{"formula": "Lu₅Ir₂", "sg": "No. 15", "xc": "HSE", "remark": "doubtful: it includes the strain energy of another functional's geometry", "enthalpy of formation [eV atom⁻¹]": -0.78}
{"formula": "Rh₃In₃Ga", "sg": "No. 166", "case": "silver-on-indium substitution, doped with 8.33% silver", "xc": "r²SCAN", "density of states N(E) averaged over approximately EF ± 0.4 eV [states/eV per atom]": 0.458}
{"formula": "Hf4In2BN", "sg": "P-3m1", "case": "Se substituting for B, 1 in 4", "xc": "r²SCAN", "a-axis length [Å]": 3.376, "c-axis lattice parameter [Å]": 14.71, "average of the 6 shortest interatomic distances from the doping site [Å]": 2.506, "relative change in volume per atom [%]": 1.688}
{"formula": "AgCuAsO₄", "sg": "No. 82", "xc": "PET-OMat-S (machine-learned potential)", "mean atomic volume [Å^3/atom]": 14.2}
{"formula": "Cs2IrFCl5", "sg": "I4mm", "case": "(100) surface, 10.7 Å film", "xc": "r²SCAN", "ionization energy [eV]": 6.14}
{"formula": "Fe₂GeSi", "sg": "No. 123", "case": "(110) facet, 3.9-Å-thick slab", "xc": "HSE", "net spin moment [μB/atom]": 1.16}
{"formula": "Na₂TiNi₂S₄", "sg": "No. 12", "case": "(010) facet, 7.0-Å-thick slab", "xc": "GGA-PBEsol", "E_vac − EF [eV]": 4.60}
{"formula": "NaAg2SbBr6", "sg": "R3", "case": "neutral Ag interstitial, 30-atom cell", "xc": "PBEsol+D3(BJ)", "remark": "doubtful: the moment doesn't fit the electron count, so bands are partly filled on this k-mesh", "net spin magnetic moment per cell [μ_B]": 0.786, "maximum atom-resolved spin moment [μ_B]": 0.211}
{"formula": "monoclinic arsenic telluride", "case": "aluminum-on-arsenic substitution (3-fold site), on 1 of 12 sublattice sites", "measured": "undoped As2Te3 (C2/m): band gap = 1.0 eV (298 K)", "xc": "HSE06+D3(BJ)", "calculated largest spacing between adjacent energy levels near the Fermi level [eV]": 0.656, "calculated energy separation between the highest filled and lowest empty states [eV]": 0.656}
{"formula": "γ-titanium aluminide", "sg": "No. 123", "case": "cobalt-on-aluminum substitution, on 1 of 16 sublattice sites", "xc": "vdW-DF-cx", "remark": "doubtful: it includes the strain energy of another functional's geometry", "energy of substitution [eV]": 0.44}
{"formula": "In₅AsSb₄", "sg": "No. 8", "case": "(010) facet, 4.6-Å-thick slab", "xc": "HISS+SOC", "E_vac − E_CBM [eV]": 3.58}
{"formula": "CaAg3In", "sg": "I4mm", "case": "(100) surface, 4.1 Å film", "xc": "N12", "remark": "doubtful: it includes the strain energy of another functional's geometry", "surface formation energy [J/m2]": 0.72}